First-principles data

Task: estimate the PBE0-D3(BJ)//ωB97X-D3(BJ) result for the gas-phase dissociative electron attachment e⁻ + TaCl5(NMe3) → TaCl4(NMe3) + Cl⁻ (remark: not checked against measurements).
Answer: reaction threshold energy from thermochemistry at 0 K -0.03 eV

Q: What does r2SCAN-D4//ωB97X-D3(BJ) give for dissociative electron capture by gaseous RuH₂F₂ to give RuH₂F⁻ and atomic fluorine (remark: not checked against measurements)?
A: The reaction threshold energy from thermochemistry at 0 K is 3.08 eV.

Q: What does CCSD(T)//ωB97X-D3(BJ) give for the gas-phase dissociative ionization e⁻ + PtMe3 → PtMe2⁺ + CH3 + 2 e⁻ (remark: not checked against measurements)?
A: The reaction threshold energy from thermochemistry at 0 K is 9.66 eV.

Task: estimate the B2GP-PLYP-D3(BJ)//ωB97X-D3(BJ) result for the reaction AlOCl₂(g) + e⁻ → AlCl₂⁺(g) + O(g) + 2e⁻ (remark: not checked against measurements).
Answer: reaction threshold energy from thermochemistry at 0 K 12.30 eV

Q: What does ωB97M-V//ωB97X-D3(BJ) give for the gas-phase dissociative ionization e⁻ + GeH2Cl2 → GeH2Cl + Cl⁺ + 2 e⁻ (remark: not checked against measurements)?
A: The reaction threshold energy from thermochemistry at 0 K is 17.05 eV.

Task: estimate the r2SCAN-D4//ωB97X-D3(BJ) result for the gas-phase dissociative electron attachment e⁻ + WO2H → WO2 + H⁻ (remark: not checked against measurements).
Answer: reaction threshold energy from thermochemistry at 0 K 2.66 eV

Q: What does ωB97M-V//ωB97X-D3(BJ) give for the gas-phase ion-pair formation e⁻ + GaMe(NH2)2 → Ga(NH2)2⁺ + CH3⁻ + e⁻ (remark: not checked against measurements)?
A: The reaction threshold energy from thermochemistry at 0 K is 9.90 eV.

Task: estimate the ωB97M-V//ωB97X-D3(BJ) result for the gas-phase ion-pair formation e⁻ + GaH3(PMe3) → GaH2(PMe3)⁺ + H⁻ + e⁻ (remark: not checked against measurements).
Answer: reaction threshold energy from thermochemistry at 0 K 7.90 eV

Q: What does r2SCAN-D4//ωB97X-D3(BJ) give for the gas-phase dissociative ionization e⁻ + Nb(NtBu)H2 → NbH2⁺ (rearranged) + NtBu + 2 e⁻ (remark: not checked against measurements)?
A: The reaction threshold energy from thermochemistry at 0 K is 12.73 eV.

Task: estimate the B2GP-PLYP-D3(BJ)//ωB97X-D3(BJ) result for the gas-phase dissociative ionization e⁻ + Ga(vinyl) → Ga⁺ + C2H3 + 2 e⁻ (remark: not checked against measurements).
Answer: reaction threshold energy from thermochemistry at 0 K 9.02 eV

Q: What does PBE0-D3(BJ)//ωB97X-D3(BJ) give for the gas-phase dissociative ionization e⁻ + YMe → Y + CH3⁺ + 2 e⁻ (remark: not checked against measurements; an atom's spin-orbit lowering may be too small)?
A: The reaction threshold energy from thermochemistry at 0 K is 12.75 eV.

Task: estimate the r2SCAN-D4//ωB97X-D3(BJ) result for the reaction OsO₂F₂(g) + e⁻ → OsOF₂⁺(g) + O(g) + 2e⁻ (remark: not checked against measurements).
Answer: reaction threshold energy from thermochemistry at 0 K 14.72 eV

Task: estimate the B2GP-PLYP-D3(BJ)//ωB97X-D3(BJ) result for the gas-phase dissociative electron attachment e⁻ + MnMe(CO)3 → Mn(CO)3 + CH3⁻ (remark: not checked against measurements; the double hybrid and the other functionals disagree; a ground state's spin is unsure; spin-contaminated).
Answer: reaction threshold energy from thermochemistry at 0 K 3.04 eV

Q: What does ωB97M-V//ωB97X-D3(BJ) give for the gas-phase dissociative ionization e⁻ + GaH3(NMe3) → GaH2(NMe3) + H⁺ + 2 e⁻ (remark: not checked against measurements)?
A: The reaction threshold energy from thermochemistry at 0 K is 17.03 eV.

Q: What does ωB97M-V//ωB97X-D3(BJ) give for ion-pair production in the gas phase (e + PbCl₃ → PbCl₂⁺ + Cl⁻ + e) (remark: not checked against measurements)?
A: The reaction threshold energy from thermochemistry at 0 K is 7.48 eV.

Task: estimate the PBE0-D3(BJ)//ωB97X-D3(BJ) result for the W(N₂)⁻ + CO⁺ ion-pair channel of gas-phase W(CO)(N₂) under electron impact (remark: not checked against measurements; a ground state's spin is unsure).
Answer: reaction threshold energy from thermochemistry at 0 K 14.68 eV

Task: estimate the CCSD(T)//ωB97X-D3(BJ) result for the gas-phase dissociative electron attachment e⁻ + SbH2(OiPr) → SbH(OiPr) + H⁻ (remark: not checked against measurements).
Answer: reaction threshold energy from thermochemistry at 0 K 2.00 eV

Task: estimate the ωB97M-V//ωB97X-D3(BJ) result for the gas-phase ion-pair formation e⁻ + (SiMe2OMe)2O → (CH3)2SiOSi(CH3)2OCH3⁺ (rearranged) + OCH3⁻ + e⁻ (parent molecule: 1,3-dimethoxytetramethyldisiloxane) (remark: not checked against measurements).
Answer: reaction threshold energy from thermochemistry at 0 K 8.44 eV

Task: estimate the PBE0-D3(BJ)//ωB97X-D3(BJ) result for the gas-phase dissociative ionization e⁻ + W(CO)4(PH3) → W(CO)4⁺ + PH3 + 2 e⁻ (remark: not checked against measurements).
Answer: reaction threshold energy from thermochemistry at 0 K 9.90 eV

Q: What does B2GP-PLYP-D3(BJ)//ωB97X-D3(BJ) give for the gas-phase dissociative ionization e⁻ + Ta(NtBu)(NH2)3 → Ta(NH2)3 + NtBu⁺ (rearranged) + 2 e⁻ (remark: not checked against measurements)?
A: The reaction threshold energy from thermochemistry at 0 K is 12.41 eV.

Q: What does ωB97M-V//ωB97X-D3(BJ) give for the gas-phase ion-pair formation e⁻ + HfCpF3 → HfF3⁺ + Cp⁻ + e⁻ (remark: not checked against measurements)?
A: The reaction threshold energy from thermochemistry at 0 K is 10.64 eV.

Q: What does CCSD(T)//ωB97X-D3(BJ) give for the gas-phase ion-pair formation e⁻ + Al(SiMe3)Cl → Al(SiMe3)⁺ + Cl⁻ + e⁻ (remark: not checked against measurements)?
A: The reaction threshold energy from thermochemistry at 0 K is 7.08 eV.

Q: What does PBE0-D3(BJ)//ωB97X-D3(BJ) give for the gas-phase dissociative electron attachment e⁻ + NiOBr → NiBr⁻ + O (remark: not checked against measurements; a ground state's spin is unsure)?
A: The reaction threshold energy from thermochemistry at 0 K is 1.95 eV.

Q: What does r2SCAN-D4//ωB97X-D3(BJ) give for the ionizing electron–B(NH₂) collision yielding NH₂⁺ + B + 2e in the gas phase (remark: not checked against measurements)?
A: The reaction threshold energy from thermochemistry at 0 K is 16.51 eV.